With rigid-ion Morse (force field), we obtain for Mg<sub>2</sub>SnSiO<sub>6</sub> (space group R3, no. 146) a shear modulus (Hill average) of 74.29 GPa, a Young's modulus (Hill average) of 193.5 GPa, an elastic constant C11 of 328.6 GPa, an elastic constant C12 of 140.4 GPa, an elastic constant C13 of 76.67 GPa and an elastic constant C33 of 252.6 GPa.
With DFT (PBEsol), we obtain for rutile (TiO<sub>2</sub>) (+2.4% equibiaxial strain in (100)) (remark: without LO-TO splitting) a highest zone-center phonon of 774 cm-1. In the lab, unstrained TiO2 (rutile, P42/mnm) shows a highest zone-centre phonon of 826 cm⁻¹ (single crystal, B2g mode).
Calculations on rhombohedral WS<sub>2</sub> (-2% equibiaxial strain in (10-10)) with rev-vdW-DF2 yield an energy relative to the unstrained cell of 7.569 meV/atom and a mean in-plane stress, positive in tension of -3.427 GPa.
Calculations on SnGeSiN4 (space group Pm) with DFT (PBE) yield a lattice constant a of 8.050 Å, a lattice constant b of 3.151 Å, a lattice constant c of 8.162 Å, a density of 4.984 g/cm³, a mean distance to the nearest neighbour of 1.841 Å and a β of the conventional cell of 117.6 °.